Simulation summary

| Compound | Space group | Theory | Real relative permittivity (n² − k²) at 633 nm | ε″(633 nm) |
|---|---|---|---|---|
| Mg<sub>2</sub>PtSi | P6<sub>3</sub>/mmc | r2SCAN | 9.2 | 17 |
| YRh<sub>3</sub>As | I4mm | r2SCAN | -1.4 | 22 |
| Sc<sub>4</sub>Rh<sub>2</sub>Cu | R-3m | r2SCAN | -4.5 | 13 |
| ScCuAg | P4/mmm | r2SCAN | 5.2 | 16 |